Crystal, Space group, System, Method, Remark, Result
gas-phase ion-pair formation e⁻ + NbCl4(SMe) → NbCl4⁻ + SMe⁺ (rearranged) + e⁻, -, -, r²SCAN-D4//ωB97X-D3(BJ), not checked against measurements, thermochemical threshold energy at 0 K 7.77 eV
Br-modified Al(110) (6.7 Br nm⁻² added to the bare surface), -, "recoil ejection of Al from the surface, kick along the outward normal to the Al atom, which has 7 Al-Al and 2 Al-Br bonds to the surface and lies 2.24 Å below the highest atom, 0.90 nm² cell at 0 K, one trajectory after a recoil of 9.541 eV, the departing fragment being the kicked atoms with any ligands that hung on them, less any that have broken away", r²SCAN molecular dynamics, -, kinetic energy of the departing fragment along the normal (at 6.6 fs) 8.82 eV; kinetic energy of the departing fragment along the normal (at 13.85 fs) 5.91 eV; kinetic energy of the departing fragment along the normal (at 21.97 fs) 2.39 eV; kinetic energy of the departing fragment along the normal (at 44 fs) 0.20 eV; kinetic energy of the departing fragment along the normal (at 149.56 fs) 0.03 eV; kinetic energy of the departing fragment along the normal (at 211.89 fs) 0.30 eV
tungsten trioxide, P2₁/c, "As(O) defect, Wyckoff position 4e, coordinated by 2 W at 1.91 Å on average", r2SCAN, -, Bader charge of the As atom (defect charge +7) 2.85 e
reaction CoCp(CO)* → Co(CO)* + (Cp)* on Co(0001), -, -, harmonic transition-state theory on RPBE//rev-vdW-DF2, "a ligand is bound by another atom than usual; the saddle has no imaginary mode on a rigid slab; the barrier may be far too high, as the path may not begin at the reactant's lowest pose", "log10 of the backward rate constant in s⁻¹ (300 °C, per site at unit coverages) 9.7"
4H-SiC, P63mc, "Sc on Si's site next to interstitial C, 4H polytype, charge -2, spin 1/2, on the quasi-cubic site of Si, about Cs symmetry, nucleus: C with 1 C at 1.39 Å, 2 Si at 1.73 to 1.86 Å and 1 Sc at 2.11 Å, part of the defect and with the most spin, mean of 2 alike", DD-PBE0 on HSE06 geometries, -, isotropic ¹³C hyperfine coupling a 12.5 MHz; axial ¹³C hyperfine coupling b (A∥ = a + 2b) 23.8 MHz; net spin on the atom (in its Voronoi cell) 0.255 electrons
Si3Ge (P-4m2) with Al on 0.521% of the Si sites (1.9×10²⁰ cm⁻³), -, "ordered alloy, periodic array of neutral dopants, site beside 2 Si and 2 Ge, at the undoped r2SCAN lattice, site symmetry mm2, no spin-orbit coupling", TASK on r²SCAN geometries, "the same calculation in HSE06 missed its lab check; another form is close in energy, and other methods may prefer it", optical effective mass of the holes 0.293 m_e; unscreened plasma energy 0.941 eV
aqueous ring-opening hydrolysis of Si(NH₂)₂NH(SiH₂NH) (a cluster representing silicon nitride) via H₃PO₄-assisted Si–N cleavage at Si(NH₂)₂-NH, -, "3 added explicit waters, c(etchant) = 1 mol/L, along the associative path", r²SCAN-D4/SMD//B3LYP-D4, this method missed its lab check, "Gibbs energy of the fourth intermediate relative to the separated reactants (adduct, 25 °C) -86.1 kJ/mol; Gibbs energy of the sixth intermediate relative to the separated reactants (adduct, 25 °C) -93.5 kJ/mol; Gibbs energy of the sixth transition state relative to the separated reactants (Si-N breaks, 25 °C) -90.3 kJ/mol"
HfB2, P6/mmm, "W on Hf's site, rich limits set by the pure elements or spontaneous vacancies, ignoring other compounds", RPBE on r²SCAN geometries, not checked against measurements; may not be converged with the cell's size, "solution energy (Hf-rich, W from bulk W) 2.69 eV; solution energy (B-rich, W from bulk W) -0.25 eV"
bare β-Si3N4(0001), -, "surface Si atom (bonded to 3 N, and to F of the adsorbate; 0.4 Å below the adsorbate-free surface's top heavy atom) beside intact adsorbed SF6, coverage 0.67 per nm²", PBEsol ΔSCF on r²SCAN+rVV10 geometries, "its lab check passed, but had no case like this; the surface is metastable, as it has a lower form; at best metastable, as a reacted form is lower", "core-level Si 2p3/2 binding energy (from the vacuum level of the adsorbate-free surface, calibrated to one measured line) 107.45 eV; core-level Si 2p3/2 binding-energy shift (relative to the substrate's own line) 0.72 eV"
hydroxylated (1̄11) face of monoclinic-phase ZrO₂ bearing 4.5 bridging OH groups per square nanometer, -, "C atom (bonded to 2 C and 2 Co) of intact adsorbed dicobalt hexacarbonyl tert-butylacetylene, 0.75 nm⁻² coverage", HSE06 ΔSCF on r²SCAN+rVV10 geometries, "not checked against measurements; at best metastable, as a reacted form is lower; less sure, as electrons probably drifted into a level that the hole pulls down", core-level C 1s binding-energy shift (relative to C bonded to 2 C and 2 Co in gaseous CCTBA) -0.65 eV
hydroxylated m-HfO₂(1̄11) (2.3 terminal OH and 2.3 μ-OH per nm²), -, "band of the symmetric Mo-F stretch of F bonded to Mo (one mode per cell) at the reacting site after the step O-H* + MoF6 → O-MoF5* + HF, cell covering 1.3 square nanometres", PBEsol, "not checked against measurements; other bonds also changed, which the equation doesn't show; the product may have lower forms; rough, from few k-points", "infrared intensity (per cell, summed over both in-plane directions) 61 km/mol"
rutile tin dioxide, P4₂/mnm, "Pt(Sn) defect, charge +1, spin 1/2, about D2h symmetry, nucleus: Pt with 6 O at 1.94 to 2.00 Å, part of the defect and with the most spin", DD-PBE0 on HSE06 geometries, -, net spin on the atom (in its Voronoi cell) 0.448 electrons